formula, space group, functional, CIELAB lightness L*, CIELAB a*, yellowness (b*), C*ab
monoclinic Zn4Ni2Ba3, C2/m, DFT-r2SCAN, 80, 1, 2, 3
ScHf3Ir4, Pmmm, DFT-r2SCAN, 74, 5, 3, 6
cubic Be13Yb, Fm-3c, DFT-r2SCAN, 78, -2, 8, 8
orthorhombic Sn3Ga3La2, Pmmm, DFT-r2SCAN, 88, 0.00, 4, 4
tetragonal Cu3MgSr2Ge4, P-4m2, DFT-r2SCAN, 71, 13, 9, 15
tetragonal AgSrSi, I-4m2, DFT-r2SCAN, 78, -8, 14, 16
monoclinic Ga2Zn8Ag, C2/m, DFT-r2SCAN, 92, 0.00, 2, 2
orthorhombic CoZrSc2, Pnma, DFT-r2SCAN, 78, 1, 1, 2